{"compound": "WNbGe", "space_group": "P-62m", "method": "DFT (r2SCAN)", "ab-plane electron-phonon resistivity at 300 K [μΩ-cm]": 124.1, "c-axis electron-phonon resistivity at 300 K [μΩ-cm]": 54.70, "EPC constant λ": 0.424, "electronic mean free path ℓ at 300 K [nm]": 4.282}
{"compound": "ordered Sr0.5Ca0.5TiN2", "space_group": "P4mm", "method": "HLE17", "calculated E_g [eV]": 1.1}